DFT results

## gaseous (3-aminopropyl)triethoxysilane (APTES), C atom (bonded to 2 H and 2 C), isolated molecule
r2SCAN+rVV10 results
shortest bond length C-H: 1.09 Å
longest bond length C-H: 1.10 Å
shortest bond length C-C: 1.52 Å
longest bond length C-C: 1.53 Å

## oxygen vacancy (V_O) in amorphous indium gallium oxide with In:Ga = 1:2, structure 1, 180 atoms per cell
HSE06 (relaxed in HSE06) + transition-state theory with r2SCAN prefactors results
remark: a learned potential made the glass; not checked against measurements; a lower path may be missing
log10 of the defect's diffusivity in cm²/s (charge +2, at 100 °C): -17.9
log10 of the defect's diffusivity in cm²/s (charge +2, at 200 °C): -14.1
log10 of the defect's diffusivity in cm²/s (charge +2, at 300 °C): -11.7
log10 of the defect's diffusivity in cm²/s (charge +2, at 400 °C): -10.0

## the gas-phase dissociation IrH(PF3)2 → IrH(PF3) + PF3
PBE0-D3(BJ)//ωB97X-D3(BJ) results
remark: not checked against measurements
bond dissociation energy at 0 K: 2.10 eV

## reaction Rh(C2H4)2(Cp)* + O* → Rh(cyclo[CCHCHCHCH])(C2H4)2* + OH* on Rh(111) precovered with 5.1 O per nm², lateral cell area: 1.57 nm²
RPBE//rev-vdW-DF2 results
remark: the clean surface's cell may differ in width
energy of the transition state less that on the clean surface, both relative to the gas: 0.20 eV

## gas-phase dissociative ionization e⁻ + InMe2(PH3) → InMe(PH3)⁺ + CH3 + 2 e⁻
B2GP-PLYP-D3(BJ)//ωB97X-D3(BJ) results
remark: not checked against measurements
thermochemical threshold energy at 0 K: 7.86 eV

## single W atom adsorbed on the Ru(0001) surface at 1/4 ML S coverage
transition-state theory on r2SCAN+rVV10 results
remark: not checked against measurements; the added element's arrangement is assumed; the prefactor is assumed, and may be tenfold off
rate per path of hopping in the easiest direction (25 °C): 2.1e-05 s⁻¹
rate per path of hopping in the easiest direction (100 °C): 0.084 s⁻¹
rate per path of hopping in the easiest direction (250 °C): 1200 s⁻¹
rate per path of hopping in the easiest direction (400 °C): 250000 s⁻¹

## Si-rich hydrogenated amorphous silicon nitride (a-SiN:H, 13 at.% H, Si<sub>52</sub>N<sub>56</sub>H<sub>16</sub> supercell), reaction Si-N + H2 → Si-H + H-N of one molecule with one Si-N bond, at one 1.79 Å bond selected for its low-energy transition state, attacked Si coordinated to 2 N and 2 Si, leaving N to 3 Si at 112° and 115° to that bond
r2SCAN on r2SCAN+rVV10 geometries results
remark: barely checked against measurements; the glass is a bond-switching model; probably about 0.2 eV too low, to judge by coupled cluster on molecules; the attacked bond doesn't fully break
transition-state energy (relative to the free gas and the empty glass): 1.42 eV
activation barrier (from the molecule's lowest state beside the bond): 1.09 eV

## beta-silicon nitride (P6<sub>3</sub>/m), interstitial H complexed with C replacing Si, μ<sub>tot</sub>(q = +1) = 0 μB, μ<sub>tot</sub>(q = 0) = 1 μB
HSE06 results
remark: one charge is never the lowest (negative U); such energies were too low in their lab check
vertical emission energy if radiative (electron capture at charge +1): 1.81 eV
vertical photoionization energy (electron release from charge 0): 4.01 eV
vertical emission energy if radiative (hole capture at charge 0): 1.76 eV
vertical photoionization energy (hole release from charge +1): 3.96 eV

## the aqueous cleavage of the Si-F bond of Si(SiH3)3-F (a cluster model of silicon after a halogen's etch) by acid hydrolysis with H3O⁺, 1 further explicit water, etchant at 1 mol/L, direct path with no adduct
ωB97M-V/C-PCM//B3LYP-D4 results
remark: this method missed its lab check; no saddle was found, so a constrained structure stands in for it; with so few waters the separated reactants lie too high, so the etchant seems too reactive
Gibbs energy of the transition state relative to the separated reactants (Si-O forms, Si-F breaks and H transfer, 25 °C): 101.6 kJ/mol

## *SiCl<sub>2</sub>I<sub>2</sub> → *SiClI<sub>2</sub> + *Cl on TaSi<sub>2</sub>(10-12) (Si-terminated)
RPBE//rev-vdW-DF2 results
energy of the transition state relative to the gas-phase reactant: 0.91 eV

## SiF<sub>3</sub>* → SiF<sub>2</sub>* + F* on Mo(110)
harmonic transition-state theory on optB88-vdW//rev-vdW-DF2 results
remark: the same calculation in rev-vdW-DF2 missed its lab check on barriers
log10 of the forward rate constant in s⁻¹ (200 °C): 7.1
log10 of the forward rate constant in s⁻¹ (300 °C): 8.1
log10 of the forward rate constant in s⁻¹ (400 °C): 8.8
log10 of the backward rate constant in s⁻¹ (300 °C, per site at unit coverages): 9.8

## 3C-silicon carbide, Sr replacing C
G0W0@r2SCAN + r2SCAN relaxation energies results
remark: an unsure finite-size correction; not converged with the cell's size; not checked against measurements
transition level above valence band (+4/+3): 0.76 eV

## exchange reaction ScCl<sub>3</sub>(g) + SiH(CH<sub>3</sub>)<sub>3</sub>(g) → ScHCl<sub>2</sub>(g) + SiCl(CH<sub>3</sub>)<sub>3</sub>(g)
collision-limit rate theory on ωB97M-V//ωB97X-D3(BJ) results
remark: not checked against measurements; no saddle was found, and the real rate may be far lower
log10 of an upper bound on the reaction probability per collision (100 °C, high-pressure limit): -13.2
log10 of an upper bound on the reaction probability per collision (200 °C, high-pressure limit): -10.2
log10 of an upper bound on the reaction probability per collision (300 °C, high-pressure limit): -8.3
log10 of an upper bound on the reaction probability per collision (400 °C, high-pressure limit): -6.9

## IGZO (P2/m), P replacing O, ordered cations, ground-state configuration in each charge state
r2SCAN results
remark: its two charges lie on unlike sites or axes; not checked against measurements
transition level above valence band (+1/-1): 1.63 eV
pressure coefficient of the transition level's height above the valence band (+1/-1): -3 meV/GPa
pressure coefficient of the transition level's depth below the conduction band (+1/-1): 23 meV/GPa

## Si2N2O (Cmc21), F on O's site next to a vacancy of Si, charge -1, spin 1, about C1 symmetry, nucleus: F with 1 Si at 1.58 Å, part of the defect, 3.01 Å from the atom with the most spin
HSE06 results
remark: in a test radical the isotropic part was over 25% off the all-electron value
principal ¹⁹F hyperfine value (smallest in size): -1.76 MHz
principal ¹⁹F hyperfine value (middle in size): -6.88 MHz
principal ¹⁹F hyperfine value (largest in size): -9.20 MHz
core-polarization part of the isotropic ¹⁹F hyperfine coupling: -0.88 MHz

## gaseous 2,2,6,6-tetramethyl-3,5-heptanedione (enol) (Hthd), O atom (bonded to H and C; donating an H bond to O), molecule in vacuo
r2SCAN ΔSCF on r2SCAN+rVV10 geometries results
core-level O 1s binding energy (from the vacuum level, calibrated to one measured line): 538.31 eV
core-level O 1s binding-energy shift (relative to O bonded to 2 H in gaseous H2O): -1.59 eV
initial-state part of the O 1s shift (relative to O bonded to 2 H in gaseous H2O): 0.50 eV
final-state (screening) part of the O 1s shift (relative to O bonded to 2 H in gaseous H2O): -2.09 eV

## the (332)[1-10] symmetric tilt grain boundary in C11b WSi2
r2SCAN results
shortest Si-Si distance: 2.39 Å
shortest Si-W distance: 2.39 Å
shortest W-W distance: 3.11 Å

## second transition state in the aqueous cleavage of the Si-Si bond of Si(SiH3)(OH)2-SiH3 (a cluster model of silicon) by HF with acetic acid, 3 further explicit waters, etchant at 1 mol/L, its parts already together, associative path; at this point: Si-Si breaks and 2 H transfers
ωB97M-V/SMD//B3LYP-D4 results
Si-Si Wiberg bond order (bond to the leaving group): 0.22
intrinsic atomic orbital charge on the central Si: 1.50 e
intrinsic atomic orbital charge on the leaving Si: -0.25 e

## rocksalt MgO with 4 Mg replaced by Be in a supercell of 16 formula units, one quasi-random cell, (001) film clamped to the lattice of NbN, space group P1, pseudocubic axes a ≤ b
PBEsol results
remark: the same calculation in PBEsol on the r2SCAN+rVV10 structure missed its lab check; the rock-salt cell is far from its ideal form
optical permittivity along a: 3.20
optical permittivity along b: 3.21
optical permittivity along c: 3.14

## wurtzite GaN (P63mc), P on N's site next to interstitial F, charge 0, spin 1/2, about Cs symmetry, nucleus: Ga with 4 N at 1.96 to 2.01 Å and 1 F at 2.08 Å, 3.75 Å from the atom with the most spin, mean of 2 alike
r2SCAN on HSE06 geometries results
remark: this charge is never the stable one; the isotropic part lacks core polarization; in a test radical the isotropic part was over 25% off the all-electron value
isotropic ⁶⁹Ga hyperfine coupling a: -11.9 MHz
axial ⁶⁹Ga hyperfine coupling b (A∥ = a + 2b): 0.52 MHz

## interstitial O in non-crystalline In-Ga oxide of metal ratio In:Ga = 3:1, at a site where it rests at charge 0 as a peroxide ion, with O bonded to In at 2.18 Å, In at 2.20 Å, In at 2.37 Å, and O bonded to Ga at 2.14 Å, In at 2.19 Å
HSE06 results
remark: a learned potential made the glass; not checked against measurements, and a related check on crystals missed; a single hole may be bound too weakly; one site in one model
effective correlation energy U: -1.56 eV

## alpha-quartz silica, vacancy on the O sublattice complexed with P replacing Si, total spin moment of 0 μB in the +1 charge state and 1 μB in the 0 charge state, with a metastable structure in the 0 charge state
HSE06 + one-dimensional multiphonon theory results
remark: from an extrapolated curve; such values missed their lab check badly, and real capture can be far faster
direct multiphonon capture cross-section at 300 K (electron capture at charge +1): 3.6e-14 cm²
direct multiphonon capture cross-section at 150 K (electron capture at charge +1): 8.7e-14 cm²
direct multiphonon capture cross-section at 450 K (electron capture at charge +1): 2.1e-14 cm²
direct multiphonon capture coefficient at 300 K (electron capture at charge +1): 6.1e-07 cm³/s
activation energy of the capture cross-section near 300 K (electron capture at charge +1): -0.03 eV

## MgO (Fm-3m), Ga migration by the interstitial mechanism, path: the lowest for long-range travel, charge +3
HSE06 results
remark: a rival form or path lies close; not checked against measurements
migration volume (positive if pressure raises the barrier): 0.6 Å³
slope of the migration barrier with tensile biaxial strain in the (001) plane (minimum over orientations): -321 meV/%
slope of the migration barrier with tensile biaxial strain in the (001) plane (maximum over orientations): 147 meV/%
slope of the migration barrier with tensile strain under uniaxial stress along [110] (minimum over orientations): -161 meV/%
slope of the migration barrier with tensile strain under uniaxial stress along [110] (maximum over orientations): 70 meV/%

## In-Ga-O in the amorphous phase (In:Ga at. ratio 2:1), O atom (bonded to 3 In and 1 Ga at 2.07 to 2.23 Å), non-defective cell, melt-quench realization 2
LAK on r2SCAN geometries results
remark: such values missed their lab check; a learned potential made the glass
quadrupole coupling C_Q of ¹⁷O: -1.96 MHz